* Cl6NbRb (space group R-3m, #166), (11-20) surface, 4.8 Å slab: PBEsol surface energy 0.03 J/m²
* RbCaCl3 (space group I4/mcm), (100) surface, 3.7 Å film: CHGNet 0.3.0 (machine-learned potential) surface energy 0.23 J/m²
* BeAg2SiTe2Se2 (space group C2): PBEsol Poisson's ratio (Hill average) 0.352, longitudinal speed of sound in a polycrystal 3.804 km/s, transverse speed of sound in a polycrystal 1.820 km/s, elastic Debye temperature 210.1 K
* F6KMnV (space group P312, #149), (11-20) surface, 5.5 Å slab: HISS net magnetic moment 0.78 μB per atom
* Ba2NbO6Tl (space group R-3, #148), neutral vacant oxygen site, 30-atom supercell, referenced to the pure elements: PBEsol formation energy 2.24 eV
* Hg4Se3Te3Zn2 (space group Pm, #6), substitutional antimony on the tellurium site (next to 4 Hg), 1 out of 6: r2SCAN+rVV10 (remark: doubtful: the moment doesn't fit the electron count, so bands are partly filled on this k-mesh) net spin moment of the cell 0.630 μB, largest spin moment on one atom 0.138 μB
* LuAg5 (space group C2/m): HSE06 volume 19.2 Å³ per atom
* Ir4Sn4Sr3 (space group I-42m, #121), neutral hydrogen interstitial, 33 atoms per supercell: HSE06 density of states within about 0.4 eV of the Fermi level 0.378 states/eV per atom
* alpha-GeTe (space group R3m, #160), substitutional ruthenium on the germanium site, 1 out of 16: DD-RSH-CAM calculated widest gap near the Fermi level 0.544 eV, calculated gap between filled and empty levels 0.544 eV [experiment: undoped GeTe (R3m): optical gap 0.8 eV (crystalline, approximate absorption edge, probably Burstein-shifted above the true gap)]
* Cu2ZrSSeTe (space group P-1), As substituting for Te, 1 in 4: HSE06 calculated widest gap near the Fermi level 0.268 eV, calculated gap between filled and empty levels 0.000 eV
* Ni5Sn (space group R32, #155), neutral vacant nickel site (next to 9 Ni and 3 Sn), Ni-rich limit, 24-atom supercell: r²SCAN formation energy 0.64 eV
* ordered HgSe0.5Te0.5 (space group I-42d, #122), (110) surface, 4.5 Å slab: r²SCAN electron affinity 3.92 eV
* Ba4Bi2S (space group I4/mmm, #139): r2SCAN+SOC mean electron effective mass 0.27 electron masses
* C6Nb5Ti (space group C2/m, #12): PBEsol elastic Debye temperature 797.4 K
* BaNiPdZn (space group R3m, #160): SevenNet-0 (machine-learned potential) lowest optical phonon at the zone centre (negative if imaginary) 56.53 cm⁻¹
* Cd2HgS2Se (space group Imm2, #44), (010) surface, 4.2 Å slab: rev-vdW-DF2 calculated smallest direct gap 1.545 eV